DFT results

| crystal | case | functional | remark | energy relative to the wurtzite phase [meV per formula unit] |
|---|---|---|---|---|
| cubic rocksalt (B1) Al0.75Sc0.25N doped with germanium on 6.25% of the cation sites, charge-balanced by vacancies on 2.08% of the cation sites | zero external stress, random alloy modelled by one Al32Sc12Ge3N48 SQS | r2SCAN | the same calculation in r2SCAN+rVV10 missed its lab check | 223.3 |
| cubic rocksalt (B1) ZnO with 16.7% magnesium substitution on the cation sublattice | zero external stress, random alloy modelled by one Zn40Mg8O48 SQS | PBEsol | the same calculation in r2SCAN+rVV10 missed its lab check | 149.3 |
| B-substituted GaN in the zinc blende structure, with a B cation site fraction of 20.8% | zero external stress, random alloy modelled by one Ga38B10N48 SQS | PBEsol | not checked against measurements | 26.1 |
| planar-constrained hexagonal h-Al0.83Sc0.17N with 4.17% of the cations replaced by Y | zero external stress, random alloy modelled by one Al38Sc8Y2N48 SQS | r2SCAN+rVV10 | not checked against measurements | 160.3 |
| layered hexagonal (held flat) AlN with Er on 33.3% of the cation sites | stress-free, one quasi-random Al32Er16N48 cell | PBEsol | not checked against measurements | 162.5 |
| rock salt AlN with Mg on 4.17% of the cation sites and Sn on 4.17% of the cation sites | stress-free, one quasi-random Al44Mg2Sn2N48 cell | r2SCAN | the same calculation in r2SCAN+rVV10 missed its lab check | 359.5 |
| planar-constrained hexagonal h-GaN with 33.3% of the cations replaced by Er | zero external stress, random alloy modelled by one Ga32Er16N48 SQS | LDA | not checked against measurements | 233.4 |
| Ca-Ta co-doped h-BN-like GaN (25% Ca, 12.5% Ta of cation sites), constrained to be planar | zero external stress, random alloy modelled by one Ga30Ca12Ta6N48 SQS | HSE06 on r2SCAN+rVV10 geometries | not checked against measurements | 232.8 |
| planar-constrained hexagonal h-Ga0.75Sc0.25N with 4.17% of the cations replaced by Y | zero external stress, random alloy modelled by one Ga34Sc12Y2N48 SQS | LDA | not checked against measurements | 224.6 |
| B-substituted AlN in the zinc blende structure, with a B cation site fraction of 6.25% | zero external stress, random alloy modelled by one Al45B3N48 SQS | r2SCAN+rVV10 | not checked against measurements | 45.2 |
| hexagonal Al0.75Sc0.25N (layered, basal planes fixed flat) with 12.5% Zn cation-site occupancy and a compensating N-site vacancy fraction of 4.17% | zero external stress, random alloy modelled by one Al30Sc12Zn6N46 SQS | r2SCAN | not checked against measurements | 87.1 |
| GaN:Ti with compensating cation vacancies, layered hexagonal with the layers fixed flat, cation-site fractions 12.5% Ti and 4.17% vacant | zero external stress, random alloy modelled by one Ga40Ti6N48 SQS | LDA | not checked against measurements | 323.7 |
| layered hexagonal (held flat) GaN with Zn on 8.33% of the cation sites and Hf on 8.33% of the cation sites | stress-free, one quasi-random Ga40Zn4Hf4N48 cell | r2SCAN+rVV10 | not checked against measurements | 363.3 |
| Zn/O co-substituted zinc-blende GaN with cation-site Zn and anion-site O fractions of 4.17% and 4.17% respectively | zero external stress, random alloy modelled by one Ga46Zn2N46O2 SQS | r2SCAN+rVV10 | not checked against measurements | 13.3 |
| zinc blende GaN with Be on 4.17% of the cation sites and O on 4.17% of the anion sites | stress-free, one quasi-random Ga46Be2N46O2 cell | r2SCAN+rVV10 | not checked against measurements | 14.0 |
| cubic rocksalt (B1) Al0.75Sc0.25N with 8.33% boron substitution on the cation sublattice | zero external stress, random alloy modelled by one Al32Sc12B4N48 SQS | PBEsol | the same calculation in r2SCAN+rVV10 missed its lab check | 105.3 |
| Ga-substituted Al0.75Sc0.25N in the zinc blende structure, with a Ga cation site fraction of 8.33% | zero external stress, random alloy modelled by one Al32Sc12Ga4N48 SQS | HSE06 on r2SCAN+rVV10 geometries | not checked against measurements | 98.0 |
| Lu-substituted Ga0.75Sc0.25N in the zinc blende structure, with a Lu cation site fraction of 4.17% | zero external stress, random alloy modelled by one Ga34Sc12Lu2N48 SQS | r2SCAN | not checked against measurements | 61.5 |
| zinc blende GaN with Zn on 16.7% of the cation sites and Ta on 8.33% of the cation sites | stress-free, one quasi-random Ga36Zn8Ta4N48 cell | LDA | not checked against measurements | 56.8 |
| cubic rocksalt (B1) Al0.75Sc0.25N with 8.33% lutetium substitution on the cation sublattice | zero external stress, random alloy modelled by one Al32Sc12Lu4N48 SQS | PBEsol | the same calculation in r2SCAN+rVV10 missed its lab check | 76.7 |
| cubic rocksalt (B1) Ga0.75Sc0.25N with 12.5% boron substitution on the cation sublattice | zero external stress, random alloy modelled by one Ga30Sc12B6N48 SQS | HSE06 on r2SCAN+rVV10 geometries | the same calculation in r2SCAN+rVV10 missed its lab check | 460.1 |
| cubic rocksalt (B1) Zn0.67Mg0.33O doped with gallium on 12.5% of the cation sites, charge-balanced by vacancies on 6.25% of the cation sites | zero external stress, random alloy modelled by one Zn23Mg16Ga6O48 SQS | HSE06 on r2SCAN+rVV10 geometries | the same calculation in r2SCAN+rVV10 missed its lab check | 43.1 |
| planar-constrained hexagonal h-GaN with 25% of the cations replaced by In | zero external stress, random alloy modelled by one Ga36In12N48 SQS | r2SCAN+rVV10 | not checked against measurements | 439.1 |
| B-substituted Al0.67Sc0.33N in the zinc blende structure, with a B cation site fraction of 8.33% | zero external stress, random alloy modelled by one Al28Sc16B4N48 SQS | r2SCAN+rVV10 | not checked against measurements | 119.6 |